{"formula": "VLu", "sg": "R-3m, rhombohedral", "xc": "PBEsol", "remark": "not the ground state", "volume per atom [A^3/atom]": 20}
{"formula": "NbTaC", "sg": "P3m1, trigonal", "case": "ε = +3% along [0001], all other strain components zero", "xc": "PBE", "DOS within ~0.4 eV of E_F [states/eV per atom]": 0.370, "E_strain [meV/atom]": 16.68, "uniaxial stress (tension positive) [GPa]": 12.43}